Calculated properties

- amorphous Si3N4 (NH2: 4.3 nm⁻², NH: 4.3 nm⁻²), C atom (in a molecule with no bond to the surface; bonded to 3 H and C) of intact adsorbed acetic acid, coverage 0.86 per nm²: r²SCAN ΔSCF on r²SCAN+rVV10 geometries (remark: its lab check passed, but had no case like this; one small patch, and a learned potential made the glass; the surface is metastable, as it has a lower form) C 1s BE (vs. E_vac of the adsorbate-free surface, one-point calibration to experiment) 289.44 eV
- TaN(100) (cubic, clean, distorted), C atom (bonded to 2 H, C and Zn, and to Ta of the surface; one of 2 alike) of intact adsorbed ZnEt2, coverage 0.65 per nm²: r²SCAN ΔSCF on r²SCAN+rVV10 geometries (remark: its lab check passed, but had no case like this; the thin slab distorts; the surface is metastable, as it has a lower form; the slab is probably too thin, so it may be 0.4 eV off) C 1s core-level binding energy relative to EF (calibrated against one experimental peak) 284.76 eV
- hydroxylated hexagonal La2O3(0001), with 10.0 OH per nm², C atom (in C6H16N2Zr; bonded to 3 H and N; one of 2 alike) of the adsorbed product of the step O-H* + O-Zr(NEtMe)3* → (O)2Zr(NEtMe)2* + HNEtMe (earlier: Zr(NEtMe)4 binds at O-H and loses NEtMe as HNEtMe), coverage 0.83 per nm²: PBEsol ΔSCF on r²SCAN+rVV10 geometries (remark: its lab check passed, but had no case like this; one of several forms of this termination; the surface is metastable, as it has a lower form; the product may have lower forms; a little less sure, as it converged slowly) C 1s BE (vs. E_vac of the adsorbate-free surface, one-point calibration to experiment) 288.97 eV
- amorphous Ta2O5 with 4.7 OH groups/nm², C atom (in C6H19N3OTa; bonded to 3 H and N; one of 6 alike) of the adsorbed product of the step O-Ta(NMe2)4* + H2O → O-Ta(NMe2)3(OH)* + HNMe2 (earlier: Ta(NMe2)5 binds at O-H and loses NMe2 as HNMe2), coverage 0.79 per nm²: PBEsol ΔSCF on r²SCAN+rVV10 geometries (remark: its lab check passed, but had no case like this; one small patch, and a learned potential made the glass; the surface is metastable, as it has a lower form; the product may have lower forms) C 1s BE (vs. E_vac of the adsorbate-free surface, one-point calibration to experiment) 290.23 eV
- pristine InP(110), C atom (bonded to H, N and C; one of 2 alike) of intact adsorbed pyridine, coverage 0.68 per nm²: HSE06 ΔSCF on r²SCAN+rVV10 geometries (remark: its lab check passed, but had no case like this; less sure, as electrons probably drifted into a level that the hole pulls down) C 1s BE (vs. E_vac of the adsorbate-free surface, one-point calibration to experiment) 291.19 eV
- amorphous InGaZnO4 with 6.9 OH groups/nm², C atom (in a molecule with no bond to the surface; bonded to H, N and 2 C; one of 2 alike) of intact adsorbed SiH3(NiPr2), coverage 0.86 per nm²: r²SCAN ΔSCF on r²SCAN+rVV10 geometries (remark: its lab check passed, but had no case like this; one small patch, and a learned potential made the glass; the surface is metastable, as it has a lower form) C 1s BE (vs. E_vac of the adsorbate-free surface, one-point calibration to experiment) 290.64 eV
- pristine AlN(10-10), C atom (in C5H2F5O2; bonded to O and 2 C, and to N of the surface) of reacted hexafluoroacetylacetone (enol) (split into C5H2F5O2 (on Al and N) and F (on Al)), coverage 1.08 per nm²: HSE06 ΔSCF on r²SCAN+rVV10 geometries (remark: its lab check passed, but had no case like this; other products may be lower) C 1s BE (vs. E_vac of the adsorbate-free surface, one-point calibration to experiment) 293.13 eV
- amorphous Al2O3 with 7.2 OH per nm², C atom (bonded to 3 H and N; one of 6 alike) of intact adsorbed ZrCp(NMe2)3, coverage 0.45 per nm²: PBEsol ΔSCF on r²SCAN+rVV10 geometries (remark: its lab check passed, but had no case like this; one small patch, and a learned potential made the glass; the surface is metastable, as it has a lower form; at best metastable, as a reacted form is lower; a bond of the surface opens) C 1s BE (vs. E_vac of the adsorbate-free surface, one-point calibration to experiment) 290.79 eV